{"compound": "GeHf3O8", "space_group": "Cmmm, orthorhombic", "method": "DFT (PBE)", "enthalpy of formation [eV atom⁻¹]": -3.01}
{"compound": "orthorhombic Ti3Sn", "system": "(010) biaxial strain, ε = +2%", "method": "MACE-MPA-0 (machine-learned potential)", "mean atomic volume [A^3/atom]": 18.1}
{"compound": "PbSiN2", "space_group": "P3m1, trigonal", "system": "(0001) biaxial strain, ε = -1%", "method": "PBE+D3(BJ)", "remark": "doubtful", "electron band mass [mₑ]": 0.59}
{"compound": "MnNiCl2I2", "space_group": "Cm, monoclinic", "system": "+2.4% uniaxial deformation along [001], cell otherwise fixed", "method": "rev-vdW-DF2", "total magnetic moment per atom [μ_B/atom]": 1.16}
{"compound": "YB12", "space_group": "Fm-3m", "method": "DFT (PBEsol)", "calculated band gap [eV]": 0.00, "lab value": "band gap 0 eV (a metal, no gap)"}
{"compound": "YAlO3", "space_group": "R32", "method": "DFT (PBEsol)", "electron band mass [mₑ]": 0.48}
{"compound": "SrAgOF", "space_group": "P4/nmm, tetragonal", "method": "SevenNet-0 (machine-learned potential)", "remark": "without LO-TO splitting", "highest Γ-point phonon frequency [cm^-1]": 365}
{"compound": "RbCoAsO4", "space_group": "Pna21", "method": "PBE+U", "total magnetic moment per atom [μ_B/atom]": 0.43}